Relaxed structures from a DFT study of Si on Y's site in Y2O3 (Ia-3)

They can include metastable forms and reference structures, such as a clean host or a free molecule. Learned potentials proposed many of the starting structures, and made any amorphous part.

A periodic cell (O96SiY63, charge +1), relaxed in HSE06:
160
Lattice="0 -10.6089 -10.6089 -10.6089 10.6089 0 10.6089 0 -10.6089" pbc="T T T"
O 6.802 -6.689 -20.177
O 9.6 -9.136 -19.846
O 1.382 -1.024 -19.685
Y 7.617 -5.305 -18.566
Y -2.299 0.009 -18.569
Y 5.315 -2.648 -18.224
Y 0.007 2.649 -18.214
O 9.236 -6.34 -17.39
O 3.934 -4.258 -17.403
O 1.382 1.051 -17.388
O 6.358 -6.794 -17.292
O 1.043 -3.811 -17.281
O -1.062 -1.489 -17.293
O 6.802 -3.921 -16.956
O 3.826 -1.385 -16.961
O -1.499 1.384 -16.951
Y 7.95 -7.611 -15.911
Y 5.31 -5.305 -15.919
Y 2.653 -3.003 -15.914
Y -2.654 -2.307 -15.912
Y -0.003 0 -15.908
Y 2.651 2.306 -15.906
O 3.818 -6.725 -14.859
O -1.489 -3.915 -14.875
O 9.13 -3.918 -14.857
O 1.485 -1.384 -14.872
O -3.906 1.373 -14.864
O 4.259 -3.831 -14.532
O -4.282 -1.496 -14.533
O 6.382 -1.488 -14.53
O 1.043 1.487 -14.529
O -1.044 3.82 -14.534
O 6.668 -6.371 -14.41
O 1.379 -4.275 -14.409
O -1.4 -1.038 -14.419
O 3.93 1.044 -14.423
O 3.702 -9.692 -14.227
Y 5.287 -7.944 -13.593
Y -0.004 -2.651 -13.612
Y -2.308 -5.303 -13.26
Y 2.999 -5.312 -13.267
Si -7.946 -0.001 -13.262
Y -3.028 0 -13.262
Y 2.304 0 -13.262
Y 7.633 0 -13.262
Y -2.308 5.302 -13.263
Y 0.018 -7.989 -13.019
Y -5.322 -2.666 -12.931
Y 5.308 -2.65 -12.921
Y -0.004 2.65 -12.912
O -6.907 -0.917 -12.297
O 1.817 -9.611 -12.207
O 1.402 -6.464 -12.106
O 6.672 -4.258 -12.099
O -3.94 -4.239 -12.113
O 3.93 -1.045 -12.1
O -1.4 1.038 -12.104
O 1.379 4.274 -12.115
O 4.278 -6.783 -11.98
O -1.044 -3.82 -11.99
O 1.043 -1.488 -11.995
O -4.282 1.495 -11.991
O 6.382 1.488 -11.994
O 4.259 3.831 -11.991
O -1.091 6.752 -12.008
O -1.479 -6.691 -11.667
O 3.805 -3.931 -11.661
O -3.906 -1.373 -11.659
O 6.808 -1.378 -11.66
O 1.485 1.384 -11.652
O -1.489 3.914 -11.648
Y 2.713 -7.608 -10.625
Y -5.299 -5.305 -10.605
Y -0.002 -5.332 -10.623
Y 5.314 -5.287 -10.612
Y -2.659 -2.999 -10.613
Y -8.018 -2.332 -10.588
Y 2.651 -2.306 -10.618
Y -5.327 0.038 -10.6
Y -0.003 0 -10.616
Y 5.319 0.001 -10.614
Y -2.654 2.307 -10.612
Y 7.992 2.303 -10.613
Y 2.653 3.002 -10.61
Y -0.002 5.309 -10.613
Y -2.648 7.606 -10.616
Y 0.003 10.509 -10.641
O 1.49 -3.941 -9.566
O -1.499 -1.385 -9.573
O -6.834 1.38 -9.574
O 3.826 1.385 -9.563
O -3.821 3.923 -9.559
O -1.492 9.238 -9.567
O 1.498 6.671 -9.533
O 1.07 -6.834 -9.254
O -6.346 -1.477 -9.273
O -4.251 -3.815 -9.231
O 4.266 -1.493 -9.231
O -1.062 1.489 -9.231
O 1.043 3.81 -9.243
O -4.26 6.797 -9.225
O -1.373 -4.27 -9.134
O 1.382 -1.051 -9.136
O -3.956 1.031 -9.135
O 6.697 1.046 -9.12
O -6.701 4.246 -9.145
O 3.934 4.257 -9.121
O -1.379 6.354 -9.121
Y 0.007 -2.649 -8.31
Y 5.315 2.648 -8.3
Y -5.303 2.656 -8.296
Y -0.002 7.955 -8.293
Y 2.296 -5.305 -7.957
Y -2.299 -0.01 -7.955
Y 2.998 0.004 -7.978
Y -2.993 5.304 -7.957
Y 2.317 5.304 -7.957
Y -7.611 -0.004 -7.937
Y -0.002 2.654 -7.621
Y -5.303 7.952 -7.619
O -3.912 -1.047 -6.795
O 1.382 1.023 -6.839
O -1.379 4.254 -6.794
O -6.701 6.362 -6.77
O -3.956 9.577 -6.78
O 1.07 -3.775 -6.66
O -1.009 -1.473 -6.677
O -6.343 1.492 -6.683
O -4.26 3.811 -6.69
O 4.263 1.476 -6.642
O 1.498 3.937 -6.382
O -3.821 6.685 -6.356
O 3.775 -1.381 -6.341
O -1.493 1.37 -6.348
O -9.119 3.94 -6.348
Y -0.002 -5.278 -5.291
Y -2.617 -2.304 -5.302
Y -5.29 -0.002 -5.301
Y 0.002 0.099 -5.274
Y 2.591 2.332 -5.327
Y -2.649 3.002 -5.299
Y -5.295 5.286 -5.303
Y -0.002 5.3 -5.302
Y -7.896 7.608 -5.29
Y -5.328 10.57 -5.315
O -3.801 1.377 -4.255
O -6.804 3.93 -4.254
O 0.83 1.782 -4.207
O -1.091 3.856 -3.907
O -6.331 6.783 -3.935
O -1.313 -1.039 -3.811
O -3.937 4.257 -3.816
O -9.207 6.463 -3.809
O 1.818 -1 -3.709
Y -5.3 2.649 -2.994
Y 0.018 -2.621 -2.896
Y -7.61 5.311 -2.648
O -1.313 1.039 -1.495
O -6.79 6.724 -1.056
O -9.779 8.826 -1.099

A periodic cell (O96SiY63, net moment 1 μB), relaxed in HSE06:
160
Lattice="0 -10.6089 -10.6089 -10.6089 10.6089 0 10.6089 0 -10.6089" pbc="T T T"
Y 5.284 -5.298 -21.201
O 6.793 -6.67 -20.164
O 9.569 -9.12 -19.824
O 1.377 -1.036 -19.73
Y 7.617 -5.304 -18.567
Y -2.308 -0.005 -18.574
Y 5.307 -2.728 -18.233
Y 0.007 2.653 -18.213
O 4.098 -4.435 -17.651
O 0.813 -3.987 -17.451
O 9.227 -6.361 -17.408
O 1.395 1.031 -17.402
O 6.338 -6.789 -17.291
O -1.054 -1.479 -17.315
O 6.806 -3.927 -16.935
O -1.462 1.365 -16.934
O 3.721 -1.56 -16.787
Y 5.24 -5.316 -16.03
Y -0.013 -0.016 -15.969
Y 5.306 -10.603 -15.915
Y 7.948 -7.601 -15.911
Y 0.026 -5.285 -15.922
Y -2.644 -2.312 -15.924
Y 2.666 2.296 -15.903
Si 3.234 -2.116 -15.326
O 1.72 -1.603 -14.966
O 3.8 -6.625 -14.87
O -1.545 -3.923 -14.864
O 9.131 -3.928 -14.882
O -3.808 1.388 -14.87
O 3.92 -3.495 -14.764
O 6.664 -6.324 -14.453
O -4.237 -1.484 -14.535
O 6.399 -1.504 -14.513
O 1.065 1.398 -14.538
O -1.042 3.803 -14.544
O 3.929 -9.545 -14.419
O -1.311 -1.047 -14.444
O 3.942 1.117 -14.388
O 1.149 -4.465 -14.203
Y 5.298 -7.931 -13.613
Y 0.002 -2.743 -13.599
Y -2.303 -5.315 -13.271
Y 2.891 -5.299 -13.284
Y -2.986 -0.002 -13.275
Y -2.319 5.311 -13.282
Y 2.366 0.03 -13.206
Y 7.638 0.012 -13.234
Y -0.004 -7.955 -12.917
Y -5.296 -2.656 -12.915
Y 5.291 -2.553 -12.895
Y -0.003 2.639 -12.928
O 6.645 -4.233 -12.15
O 1.393 -6.391 -12.055
O -3.927 -4.263 -12.097
O -6.678 -1.043 -12.088
O -1.379 1.04 -12.106
O 1.373 4.247 -12.123
O 4.242 -6.796 -11.995
O -1.051 -3.809 -11.975
O 1.075 -1.484 -12.039
O 3.937 -0.993 -12.016
O -4.264 1.484 -11.998
O 6.364 1.505 -11.968
O 4.258 3.834 -11.995
O -1.066 6.792 -12.012
O 3.799 -3.896 -11.751
O 1.492 -9.244 -11.65
O -3.809 -1.375 -11.655
O 6.766 -1.371 -11.658
O 1.493 1.374 -11.657
O -1.504 3.912 -11.683
O -1.482 -6.681 -11.641
Y 2.647 -7.619 -10.607
Y 0.004 -5.311 -10.608
Y 5.283 -5.303 -10.642
Y -2.649 -3.002 -10.615
Y -7.966 -2.306 -10.609
Y 2.652 -2.299 -10.605
Y -5.3 -0.006 -10.61
Y -0.007 -0.007 -10.619
Y 5.317 0.025 -10.563
Y -2.657 2.302 -10.617
Y 7.964 2.322 -10.59
Y 2.641 3.015 -10.6
Y -0.009 5.297 -10.622
Y -2.667 7.599 -10.624
Y -0.002 10.603 -10.606
O 1.505 -3.927 -9.571
O -1.488 -1.385 -9.567
O 3.804 1.375 -9.557
O -3.842 3.916 -9.587
O 1.475 6.692 -9.624
O -1.53 9.237 -9.592
O -6.815 1.357 -9.54
O -4.29 6.789 -9.254
O 1.043 -6.795 -9.215
O -4.232 -3.802 -9.231
O -6.362 -1.488 -9.172
O 4.257 -1.492 -9.215
O -1.054 1.472 -9.236
O 1.018 3.811 -9.242
O 3.902 4.221 -9.172
O -1.425 6.333 -9.173
O -1.37 -4.265 -9.114
O 1.379 -1.049 -9.136
O -3.933 1.044 -9.121
O 6.687 1.073 -9.095
O -6.689 4.255 -9.127
Y 0 -2.654 -8.308
Y -5.311 2.644 -8.305
Y 5.276 2.674 -8.309
Y -0.017 7.915 -8.319
Y 2.307 -5.308 -7.955
Y -7.626 -0.011 -7.976
Y -2.318 -0.007 -7.955
Y 2.995 0 -7.95
Y -3.008 5.293 -7.973
Y 2.271 5.346 -7.921
Y -0.007 2.656 -7.613
Y -5.305 7.954 -7.611
O -3.966 -1.04 -6.769
O 1.377 1.032 -6.79
O -1.419 4.217 -6.81
O -6.689 6.351 -6.797
O -3.929 9.569 -6.8
O 1.043 -3.82 -6.69
O -1.051 -1.496 -6.691
O -6.35 1.407 -6.668
O 4.256 1.496 -6.681
O -4.294 3.804 -6.692
O -1.504 1.359 -6.35
O -3.814 6.684 -6.371
O 3.817 -1.377 -6.342
O -9.112 3.911 -6.341
O 1.487 3.888 -6.345
Y -2.639 -2.307 -5.305
Y 0 0.002 -5.304
Y 2.641 2.308 -5.307
Y -2.645 3.003 -5.314
Y -10.603 5.303 -5.306
Y -5.304 5.31 -5.31
Y -7.955 7.611 -5.306
Y -5.244 0.035 -5.226
O 1.494 -1.381 -4.261
O -6.797 3.938 -4.267
O -3.802 1.375 -4.231
O 1.047 1.485 -3.92
O -1.088 3.77 -3.915
O -6.346 6.805 -3.927
O -1.369 -1.041 -3.806
O -3.931 4.271 -3.824
O -9.227 6.348 -3.821
Y 0.005 -2.654 -3.001
Y -5.289 2.692 -2.972
Y 2.308 0.002 -2.651
Y -7.608 5.312 -2.654
O -1.375 1.052 -1.475
O -9.564 9.116 -1.383
O -6.789 6.697 -1.048

A periodic cell (O96SiY63, charge -1), relaxed in HSE06:
160
Lattice="0 -10.6089 -10.6089 -10.6089 10.6089 0 10.6089 0 -10.6089" pbc="T T T"
O 6.788 -6.7 -20.175
O 9.597 -9.141 -19.851
O 1.382 -1.017 -19.682
Y 7.621 -5.31 -18.571
Y -2.291 0.005 -18.569
Y 5.306 -2.651 -18.221
Y 0.006 2.636 -18.214
O 9.219 -6.378 -17.39
O 3.923 -4.258 -17.4
O 1.38 1.027 -17.388
O 6.34 -6.807 -17.287
O 1.037 -3.797 -17.283
O -1.042 -1.496 -17.291
O 6.784 -3.929 -16.958
O 3.807 -1.386 -16.953
O -1.496 1.372 -16.949
Y 7.943 -7.618 -15.911
Y 5.306 -5.31 -15.922
Y 2.65 -3.004 -15.913
Y -2.644 -2.306 -15.907
Y 0 -0.005 -15.906
Y 5.311 -0.002 -15.907
Y 2.651 2.296 -15.906
Y -0.003 5.295 -15.899
O 3.819 -6.712 -14.856
O -1.491 -3.916 -14.867
O 9.117 -3.938 -14.868
O 1.489 -1.384 -14.876
O -3.874 1.382 -14.838
O 4.26 -3.824 -14.534
O -4.245 -1.494 -14.513
O 6.365 -1.479 -14.524
O 1.04 1.485 -14.533
O -1.066 3.793 -14.526
O 6.665 -6.362 -14.414
O 1.38 -4.27 -14.409
O -1.389 -1.039 -14.415
O 3.929 1.047 -14.415
O 3.73 -9.664 -14.168
Y 5.288 -7.943 -13.59
Y -0.002 -2.653 -13.61
Y -2.311 -5.309 -13.255
Y 2.997 -5.31 -13.265
Y 2.302 0.002 -13.258
Y 7.643 -0.002 -13.272
Y -2.307 5.308 -13.271
Si -7.921 0.038 -13.2
Y -3.019 -0.002 -13.247
Y 0.027 -8.006 -13.046
Y -5.319 -2.67 -12.936
Y 5.307 -2.643 -12.915
Y -0.001 2.658 -12.912
O -6.879 -0.88 -12.23
O 1.847 -9.567 -12.131
O 1.4 -6.465 -12.122
O 6.672 -4.258 -12.105
O -3.935 -4.242 -12.103
O 3.929 -1.041 -12.099
O -1.406 1.061 -12.124
O 1.38 4.29 -12.131
O 4.28 -6.781 -11.986
O -1.039 -3.821 -11.991
O 1.04 -1.484 -12.026
O -4.285 1.498 -11.986
O 6.384 1.489 -11.994
O 4.26 3.841 -11.996
O -1.09 6.759 -12.024
O -1.486 -6.694 -11.669
O 3.811 -3.93 -11.67
O 6.81 -1.376 -11.661
O 1.484 1.398 -11.675
O -3.892 -1.371 -11.643
O -1.485 3.927 -11.646
Y 2.703 -7.628 -10.647
Y -5.299 -5.305 -10.603
Y -0.011 -5.31 -10.597
Y 5.307 -5.281 -10.609
Y -2.624 -2.999 -10.576
Y -8.015 -2.323 -10.588
Y 2.643 -2.298 -10.612
Y -5.323 0.032 -10.597
Y -0.015 0 -10.628
Y 5.288 0.006 -10.583
Y -2.655 2.317 -10.617
Y 7.986 2.304 -10.614
Y 2.659 2.993 -10.605
Y 0.01 5.323 -10.633
Y -2.642 7.607 -10.629
Y 0.004 10.512 -10.641
O 1.505 -3.933 -9.574
O -1.488 -1.363 -9.583
O -6.836 1.375 -9.568
O 3.827 1.39 -9.575
O -3.821 3.93 -9.564
O -1.491 9.237 -9.565
O 1.505 6.682 -9.529
O 1.066 -6.857 -9.268
O -6.349 -1.48 -9.261
O -1.072 1.507 -9.259
O 1.042 3.833 -9.256
O -4.259 -3.816 -9.225
O 4.262 -1.509 -9.215
O 1.394 -0.99 -9.249
O -6.695 4.225 -9.17
O -4.241 6.793 -9.238
O -1.388 -4.301 -9.137
O 6.697 1.04 -9.112
O -3.969 1.051 -9.142
O 3.928 4.26 -9.114
O -1.372 6.355 -9.129
Y 5.28 2.613 -8.291
Y -5.308 2.661 -8.3
Y 0.001 7.956 -8.3
Y 0.133 -2.536 -8.166
Y 2.285 -5.332 -7.972
Y -2.327 -0.002 -7.959
Y -2.996 5.307 -7.959
Y 2.31 5.307 -7.959
Y -7.608 -0.005 -7.937
Y 2.899 -0.138 -7.831
Y -0.021 2.667 -7.638
Y -5.289 7.953 -7.608
O 1.39 1.172 -6.889
O -3.974 -1.032 -6.803
O -1.389 4.283 -6.786
O -6.715 6.356 -6.814
O -3.896 9.585 -6.77
O 1 -3.993 -6.721
O -1.187 -1.482 -6.718
O -6.347 1.492 -6.683
O -4.262 3.814 -6.695
O 4.263 1.454 -6.606
O -1.497 1.381 -6.399
O -9.122 3.874 -6.35
O 1.493 3.98 -6.366
O -3.811 6.686 -6.355
O 3.972 -1.428 -6.281
Y 0.11 -0.024 -5.359
Y -8.029 7.686 -5.433
Y -2.634 -2.311 -5.302
Y 2.579 2.348 -5.332
Y -2.641 2.987 -5.315
Y -5.322 5.317 -5.301
Y -0.009 5.306 -5.304
Y -5.287 10.571 -5.306
O -3.807 1.377 -4.258
O -6.806 3.928 -4.26
O 0.869 1.735 -4.196
O -1.086 3.85 -3.916
O -6.306 6.783 -3.921
O -1.313 -1.054 -3.83
O -3.937 4.257 -3.82
O -9.212 6.463 -3.844
O 1.829 -0.968 -3.573
Y -5.299 2.658 -2.993
Y 0.045 -2.597 -2.928
Y -7.606 5.345 -2.682
O -1.307 1.032 -1.496
O -6.793 6.736 -1.051
O -9.799 8.81 -1.072

A periodic cell (O96SiY63, charge -2, net moment 1 μB), relaxed in HSE06:
160
Lattice="0 -10.6089 -10.6089 -10.6089 10.6089 0 10.6089 0 -10.6089" pbc="T T T"
Y 5.28 -5.292 -21.193
Y 0.002 -0.005 -21.212
O 6.784 -6.669 -20.175
O 9.579 -9.118 -19.822
O 1.378 -1.04 -19.728
Y 7.617 -5.305 -18.568
Y -2.299 -0.002 -18.568
Y 5.286 -2.727 -18.227
Y 0.013 2.649 -18.208
O 4.132 -4.467 -17.667
O 0.783 -4.024 -17.472
O 9.243 -6.363 -17.415
O 1.397 1.034 -17.404
O 6.369 -6.785 -17.284
O -1.057 -1.491 -17.32
O 6.845 -3.913 -17.031
O 3.665 -1.566 -16.85
O -1.453 1.354 -16.942
Y 0.022 -0.046 -15.96
Y 5.306 -10.609 -15.913
Y 7.95 -7.619 -15.915
Y 0.016 -5.3 -15.928
Y 5.288 -5.215 -15.931
Y -2.641 -2.309 -15.926
Y 2.665 2.315 -15.895
Y 5.286 -0.001 -15.773
Si 3.264 -2.008 -15.256
O 1.623 -1.601 -15.025
O 3.818 -6.638 -14.862
O -1.551 -3.924 -14.88
O 9.199 -3.919 -14.905
O -3.805 1.348 -14.879
O 3.774 -3.55 -14.829
O -1.032 3.812 -14.556
O -4.244 -1.496 -14.535
O 6.448 -1.388 -14.489
O 1.062 1.405 -14.548
O 3.925 -9.561 -14.424
O 6.693 -6.441 -14.433
O -1.329 -1.05 -14.447
O 3.931 1.219 -14.354
O 1.085 -4.53 -14.167
Y 5.298 -7.943 -13.609
Y 0.022 -2.737 -13.628
Y -2.292 -5.305 -13.275
Y 2.902 -5.276 -13.32
Y -2.986 -0.009 -13.276
Y 2.421 -0.024 -13.265
Y -2.393 5.372 -13.334
Y 7.643 0.033 -13.233
Y 5.305 -2.589 -13.018
Y 0.007 -7.945 -12.915
Y -5.294 -2.655 -12.911
Y -0.007 2.64 -12.936
O -3.927 -4.268 -12.106
O -6.677 -1.039 -12.095
O -1.382 1.035 -12.11
O 1.372 4.249 -12.129
O 4.248 -6.803 -11.986
O 1.405 -6.398 -12.048
O 6.667 -4.272 -12.03
O -1.055 -3.8 -11.983
O 1.082 -1.502 -12.046
O 3.939 -0.974 -11.973
O -4.262 1.472 -11.993
O 6.373 1.522 -11.952
O 4.253 3.848 -11.992
O -1.069 6.805 -12.019
O 3.804 -3.896 -11.766
O -3.81 -1.38 -11.656
O 6.774 -1.376 -11.673
O 1.488 1.371 -11.659
O -1.512 3.913 -11.686
O 1.501 -9.245 -11.65
O -1.476 -6.671 -11.64
Y 2.654 -7.619 -10.605
Y 0.019 -5.297 -10.621
Y 5.279 -5.296 -10.637
Y -2.648 -3.004 -10.616
Y -7.966 -2.303 -10.606
Y 2.677 -2.293 -10.623
Y -5.303 -0.007 -10.602
Y 0.007 -0.008 -10.635
Y 5.327 0.011 -10.572
Y -2.654 2.304 -10.618
Y 7.969 2.328 -10.582
Y 2.639 3.001 -10.609
Y -0.026 5.291 -10.638
Y -2.685 7.597 -10.627
O 1.514 -3.924 -9.574
O -1.491 -1.387 -9.564
O -3.845 3.906 -9.57
O 1.479 6.688 -9.63
O -1.522 9.243 -9.588
O -6.81 1.351 -9.536
O 3.812 1.376 -9.549
O -4.24 -3.796 -9.259
O 1.04 -6.79 -9.217
O -6.36 -1.493 -9.197
O 4.266 -1.491 -9.2
O -1.057 1.464 -9.236
O 1.015 3.803 -9.247
O 3.898 4.212 -9.179
O -1.429 6.328 -9.176
O -4.296 6.786 -9.22
O -1.36 -4.264 -9.125
O 1.383 -1.047 -9.139
O -3.935 1.035 -9.116
O 6.697 1.082 -9.081
O -6.696 4.244 -9.109
Y -0.004 -2.649 -8.305
Y -5.318 2.631 -8.292
Y 5.284 2.691 -8.29
Y -0.018 7.906 -8.324
Y 2.305 -5.305 -7.959
Y 3 0.002 -7.956
Y -3.013 5.289 -7.973
Y -7.62 -0.039 -7.94
Y -2.335 -0.03 -7.932
Y 2.289 5.343 -7.909
Y -0.01 2.647 -7.619
Y -5.303 7.955 -7.604
O 1.378 1.028 -6.791
O -1.426 4.202 -6.815
O -6.688 6.355 -6.797
O -3.929 9.57 -6.8
O 1.054 -3.815 -6.696
O -1.056 -1.504 -6.683
O -3.991 -1.041 -6.746
O -6.368 1.424 -6.656
O 4.258 1.491 -6.677
O -4.301 3.81 -6.687
O -3.811 6.686 -6.366
O 3.814 -1.377 -6.34
O -1.506 1.353 -6.348
O -9.102 3.917 -6.35
O 1.484 3.878 -6.344
Y -0.012 -0.012 -5.306
Y 2.652 2.314 -5.306
Y -2.662 2.992 -5.311
Y -10.599 5.299 -5.305
Y -5.301 5.319 -5.307
Y -7.955 7.61 -5.307
Y -2.702 -2.347 -5.247
O 1.502 -1.379 -4.264
O -6.798 3.976 -4.272
O -3.819 1.41 -4.215
O 1.05 1.489 -3.921
O -1.101 3.754 -3.916
O -6.342 6.82 -3.927
O -1.349 -1.033 -3.786
O -3.926 4.298 -3.829
O -9.207 6.352 -3.823
Y 0.006 -2.656 -3.004
Y -5.278 2.715 -2.963
Y 2.305 0.002 -2.654
Y -7.607 5.319 -2.651
O -1.358 1.072 -1.461
O -9.558 9.121 -1.381
O -6.79 6.705 -1.05

A periodic cell (O96SiY63, charge -1), relaxed in HSE06:
160
Lattice="0 -10.6089 -10.6089 -10.6089 10.6089 0 10.6089 0 -10.6089" pbc="T T T"
Y 5.291 -5.292 -21.214
O 6.766 -6.679 -20.171
O 9.478 -9.121 -19.798
O 1.37 -1.061 -19.694
Y 7.605 -5.304 -18.573
Y -2.31 0.003 -18.567
Y 5.296 -2.644 -18.235
Y -0.004 2.649 -18.25
O 9.22 -6.356 -17.413
O 3.92 -4.261 -17.411
O 1.373 1.045 -17.407
O 6.346 -6.796 -17.294
O 1.038 -3.825 -17.289
O -1.034 -1.492 -17.277
O 6.777 -3.921 -16.972
O 3.802 -1.381 -16.987
O -1.495 1.376 -16.93
Y 7.968 -7.605 -15.921
Y 0.005 -5.328 -15.885
Y 5.3 -5.303 -15.93
Y 2.646 -3.002 -15.921
Y -2.626 -2.323 -15.915
Y 0.001 0.005 -15.914
Y 2.641 2.308 -15.919
O -1.475 -3.923 -14.865
O 9.118 -3.92 -14.889
O 1.496 -1.38 -14.87
O -3.843 1.391 -14.858
O 3.845 -6.75 -14.848
O 4.258 -3.829 -14.547
O -4.232 -1.499 -14.542
O 6.315 -1.496 -14.549
O 1.041 1.49 -14.531
O -1.045 3.813 -14.535
O 3.933 -9.79 -14.379
O 6.697 -6.326 -14.43
O 1.392 -4.254 -14.426
O -1.376 -1.043 -14.413
O 3.914 1.043 -14.427
Y 5.375 -7.868 -13.57
Y 0.006 -2.656 -13.607
Y -2.293 -5.324 -13.254
Y 3.011 -5.306 -13.255
Y -2.999 0.004 -13.262
Y 2.302 0.002 -13.262
Y 7.571 -0.001 -13.264
Y -2.28 5.337 -13.267
Y -5.275 -2.692 -12.958
Y 0.02 -8.019 -12.872
Y 5.297 -2.653 -12.915
Si -7.24 0.517 -12.878
Y 0.005 2.658 -12.916
O -6.714 -0.93 -12.316
O 1.407 -6.324 -12.115
O -3.929 -4.256 -12.105
O 6.678 -4.258 -12.108
O 3.914 -1.04 -12.1
O -1.374 1.045 -12.101
O 1.387 4.259 -12.097
O 4.327 -6.721 -11.999
O -1.046 -3.811 -11.992
O 1.04 -1.485 -11.991
O -4.221 1.508 -11.979
O 6.301 1.492 -11.98
O 4.253 3.835 -11.983
O -1.07 6.767 -11.999
O 3.811 -3.907 -11.654
O -3.857 -1.374 -11.659
O 6.773 -1.386 -11.65
O 1.493 1.384 -11.655
O -1.478 3.923 -11.658
O -1.505 -6.682 -11.633
O 1.146 -9.014 -11.263
Y 2.667 -7.656 -10.652
Y 0.016 -5.325 -10.613
Y 5.305 -5.285 -10.594
Y -2.647 -3.001 -10.613
Y -8.044 -2.3 -10.629
Y 2.644 -2.303 -10.607
Y 0.004 0 -10.607
Y 5.29 -0.003 -10.601
Y 10.568 -0.035 -10.648
Y -2.619 2.325 -10.598
Y 7.943 2.299 -10.607
Y 2.644 3.005 -10.603
Y 0.001 5.322 -10.626
Y -2.646 7.607 -10.618
Y -5.239 0.05 -10.529
O 1.486 -3.914 -9.575
O -1.497 -1.375 -9.584
O -3.8 3.93 -9.557
O 1.502 6.685 -9.563
O -6.755 1.383 -9.529
O 3.793 1.381 -9.543
O -1.543 9.203 -9.511
O -6.347 -1.472 -9.291
O 1.049 -6.76 -9.209
O -4.263 -3.807 -9.237
O 4.252 -1.502 -9.229
O -1.03 1.492 -9.23
O 1.038 3.819 -9.227
O -4.24 6.796 -9.225
O -1.39 -4.255 -9.125
O 1.375 -1.043 -9.115
O 6.647 1.039 -9.1
O -3.905 1.061 -9.111
O -6.671 4.258 -9.119
O 3.915 4.268 -9.119
O -1.369 6.336 -9.123
Y -0.007 -2.654 -8.296
Y -5.305 2.677 -8.289
Y 5.288 2.65 -8.295
Y -0.011 7.958 -8.297
Y 2.299 -5.316 -7.972
Y -7.627 0.007 -7.973
Y -2.982 5.304 -7.951
Y 2.292 5.303 -7.956
Y -2.283 -0.001 -7.932
Y 2.992 -0.011 -7.939
Y -0.001 2.644 -7.598
Y -5.303 7.933 -7.618
O -3.944 -1.037 -6.814
O 1.384 1.05 -6.806
O -1.367 4.266 -6.784
O -6.668 6.33 -6.817
O -3.911 9.537 -6.797
O 1.039 -3.849 -6.716
O -1.079 -1.488 -6.703
O -6.357 1.501 -6.68
O -4.246 3.817 -6.679
O 4.268 1.472 -6.646
O 3.848 -1.397 -6.364
O -1.509 1.397 -6.366
O -9.123 3.915 -6.349
O 1.51 3.919 -6.344
O -3.802 6.677 -6.345
Y -5.255 10.563 -5.368
Y 0.005 -5.298 -5.31
Y -2.646 -2.297 -5.305
Y -5.317 0.004 -5.315
Y 2.59 2.292 -5.285
Y -2.643 2.999 -5.289
Y -5.306 5.297 -5.313
Y -7.98 7.607 -5.317
Y 0.028 0.017 -5.225
O 1.318 -1.533 -4.497
O -3.839 1.386 -4.265
O -6.802 3.922 -4.26
O 0.964 1.646 -4.006
O -1.079 3.841 -3.907
O -6.328 6.781 -3.933
O -1.427 -1.03 -3.806
O -3.939 4.263 -3.803
O -9.217 6.31 -3.817
Y 0.049 -2.586 -3.019
Y -5.317 2.656 -3
Y -7.609 5.313 -2.662
O -1.462 1.024 -1.497
O -9.69 8.969 -1.248
O -6.788 6.747 -1.069
